Rh(EtCp)(cod) adsorbed on Rh(111) precovered with 10.2 H per nm², 1.57 nm² cell, cod: 1,5-cyclooctadiene by r2SCAN+rVV10//rev-vdW-DF2 (remark: the same calculation in rev-vdW-DF2 missed its lab check on clean surfaces; the slab's lower magnetic state isn't used) => adsorption energy (negative if bound) -1.81 eV, change in adsorption energy from the clean surface (positive if weaker) 0.15 eV
AlEt3 adsorbed on amorphous HfO2 with 6.7 F per nm², not dissociated, surface concentration 0.84E14 cm-2 by rev-vdW-DF2//r2SCAN+rVV10 (remark: not checked against measurements; one small patch, and a learned potential made the glass; counts from the monomer, though the vapour can be largely dimers; the surface is metastable, as it has a lower form) => adsorption energy (negative if bound) -1.57 eV